DFT results

D022 TaAl3 (space group I4/mmm), Re substituting for Ta, 1 in 9 by DFT-r2SCAN → substitution energy E_sub 0.94 eV
cubic RuIr7 (space group Fm-3m), neutral missing Ir atom (next to 12 Ir), in the iridium-rich limit, using a cell of 32 atoms by DFT-PBEsol → formation energy E_f 2.05 eV
Hf2CuGe2 (space group C2/m), (010) surface, 3.8 Å film by DFT-HSE06 → computed energy band gap 0.00 eV
monoclinic Al2B2N3As(010) surface (space group Cm), thickness t = 5.3 Å by DFT-HSE06 → computed minimum direct band gap 2.724 eV
orthorhombic Ga3AlBAs5(100) surface (space group Imm2), thickness t = 3.8 Å by DFT-PBEsol → surface energy γ 0.59 J/m2
tetragonal MgSc5Ir4(101) surface (space group P4/mmm), thickness t = 12.3 Å by DFT-HSE06 → electronic DOS in a window of about ±0.2 eV centered on the Fermi energy 0.367 states/eV per atom
tetragonal Y4InSe3 (space group I4/mmm) by PET-MAD-S 1.6 (machine-learned potential) → bulk elastic modulus 73 GPa
La2RhNiB2N2 (space group P-4m2), Al substituting for B, 25% Al by DFT-PBEsol → electronic DOS in a window of about ±0.4 eV centered on the Fermi energy 0.337 states/eV per atom
trigonal Ti6GaSn2 (space group P31m) by SCAN+rVV10 → electronic DOS in a window of about ±0.4 eV centered on the Fermi energy 0.897 states/eV per atom
BaLa8Ir4 (space group P-1), neutral La interstitial, 26-atom cell, from the pure elements by DFT-HSE06 (remark: doubtful: it includes the strain energy of another functional's geometry) → formation energy E_f 1.02 eV
LaAg2Zn, (11-20) thin film, film thickness ~11 Å, plane indexed on the ordered lattice, Cu replacing the outermost Ag atoms by DFT-PBEsol → E_vac − EF 3.51 eV
trigonal LaCu2InO4(11-20) surface (space group P-3m1), thickness t = 5.4 Å by MACE-MPA-0 (machine-learned potential) → surface energy γ 0.69 J/m2
monoclinic Ru2GaB (space group C2/c), Pt atom occupying a Ru lattice site, 1 of 12 replaced by DFT-PBEsol → substitution energy E_sub 0.22 eV
chalcopyrite ZnSiSb2, Se atom occupying a Sb lattice site, 1 of 32 replaced by DFT-PBEsol (remark: doubtful) → substitution energy E_sub 0.07 eV
tetragonal SrTaIr (space group P4/nmm) by DFT-r2SCAN → volume 25.7 Å³ per atom
tetragonal Ga3Al4P2As5 (space group I-4m2), Zn atom occupying an Al lattice site (next to 2 As and 2 P), 1 of 8 replaced by DFT-r2SCAN → substitution energy E_sub 1.42 eV
Cs2SnF6 (space group Fm-3m) by DFT-HSE06 → elastic modulus C44 4.84 GPa, Poisson's ratio (Voigt–Reuss–Hill average) 0.322
A-type lanthanum oxide(10-11) surface, thickness t = 11.8 Å by rSCAN → conduction band minimum below the vacuum level 0.95 eV; vs lab value: La2O3 (P-3m1): electron affinity 1.9 eV
cubic SrAuBi (space group F-43m) by GAM → electronic DOS in a window of about ±0.4 eV centered on the Fermi energy 0.189 states/eV per atom
monoclinic Fe2Co4PdPt5 (space group Cm) by EAM (force field) → bulk elastic modulus 210 GPa
monoclinic K2TeBr4I2 (space group C2/m) by DFT-r2SCAN → volume 38.0 Å³ per atom
hexagonal InGaS2 (space group P63mc), free-standing 2D crystal, 1L nanosheet by rev-vdW-DF2 → cleavage energy 0.26 J/m2
monoclinic SrCa5Se6(010) surface (space group C2/m), thickness t = 6.3 Å by HISS → conduction band minimum below the vacuum level 2.58 eV
monoclinic Cs2AgCoI4Cl2 (space group C2/m) by DFT-r2SCAN (remark: doubtful) → orientationally averaged effective hole mass (harmonic average) 1.772 m₀
monoclinic AlIn7P2Sb6 (space group Pm) by DFT-HSE06 (remark: doubtful: it includes the strain energy of another functional's geometry) → ΔH_mix relative to Al4PSb3 (R3m) and In4PSb3 (R3m) 18.58 meV per atom
orthorhombic Rb3Li3Zn2CdS6 (space group F222) by DFT-HSE06 → ΔHf -1.21 eV per atom
tetragonal Ta4RhGa (space group I422) by DFT-r2SCAN → electronic DOS in a window of about ±0.4 eV centered on the Fermi energy 0.845 states/eV per atom
monoclinic Zr2PtNiGe4 (space group Pm), Ga atom occupying a Ge lattice site (next to 2 Ni and 1 Pt), 1 of 16 replaced by DFT-r2SCAN (remark: doubtful: it includes the strain energy of another functional's geometry) → substitution energy E_sub -0.25 eV
tetragonal Li2EuGeS4 (space group I-42m) by optPBE-vdW → magnetic moment 0.87 μB/atom
rhombohedral CdHg2Zn2S5 (space group R3m) by PBEsol+D3(BJ) → effective mass of electrons 0.07 m₀
rhombohedral BaAgZn2(11-20) surface (space group R3m), thickness t = 9.0 Å by DFT (LDA) → E_vac − EF 3.24 eV
monoclinic RhAu2Bi4 (space group C2/m), neutral antisite Au on the Rh sublattice, 28-atom supercell, referenced to the pure elements by DFT-r2SCAN → formation energy E_f 0.55 eV